DFT results

When Ta substituting for Si at the Σ5 (310)[001] symmetric tilt grain boundary in fluorite CoSi2 (one solute atom per 0.89 nm²) is calculated with RPBE (remark: not checked against measurements; the solute relaxes over 1 Å off that site), the segregation energy at the most stable site, relative to a substitutional site in bulk CoSi2 (negative = favorable segregation) is -1.03 eV.